Calculated properties

r2SCAN meta-GGA gives Bi24V2O41 [C2] a bulk modulus of 55 GPa.

r2SCAN+rVV10 predicts that alpha-PbO2-type tin dioxide (110) has an ionization energy of 7.48 eV. Measurements on SnO2 (P42/mnm) find an ionisation energy of 7.9 eV (valence band maximum relative to vacuum).

r2SCAN+rVV10 predicts that MoGa31Sn8Sb16Te7I [Cm] has a density of 5.49 g/cm³, an energy above competing phases of 93 meV/atom, a cohesive energy of 3.12 eV/atom and a states at Fermi level of 0.01 per eV per atom.

r2SCAN+U gives triclinic TiV$_{19}$O$_{20}$ [P-1] a net moment of 0.03 μB/atom.

r2SCAN meta-GGA predicts that orthorhombic CsCa$_{3}$O [Amm2] has an energy of formation of -1.21 eV/atom.

r2SCAN+U+rVV10 predicts that trigonal NiVTcO$_{7}$ [P-3] has a shear modulus of 41 GPa and a Young's modulus of 99 GPa.

r2SCAN meta-GGA gives trigonal MgGa$_{2}$N$_{2}$ [P3m1] an energy of formation of -0.54 eV/atom.

r2SCAN+rVV10 gives orthorhombic MgBe$_{4}$Se$_{2}$S$_{3}$ [Cmc2$_{1}$] a calculated band gap of 3.76 eV.

derived from HSE06, and from the study of a defect (r2SCAN+rVV10, against HSE06's band edges, with one trapped carrier's self-interaction removed) predicts that Li on Zn's site in K3NaZn12O14 [Pm] has a distance of the dopant's acceptor level from the nearer band edge of 1.16 eV.

r2SCAN meta-GGA gives monoclinic Sc$_{2}$Co$_{3}$Si$_{5}$ (010) [C2/c] a work function of 4.14 eV.

r2SCAN meta-GGA gives tetragonal Fe$_{6}$Co$_{4}$AuGa [P4/mmm] a density of 9.50 g/cm³, an energy above competing phases of 67 meV/atom, a cohesive energy of 4.56 eV/atom and a states at Fermi level of 0.43 per eV per atom.

r2SCAN meta-GGA predicts that monoclinic V$_{4}$ZnSi$_{7}$ [C2/c] has an energy of formation of -0.37 eV/atom.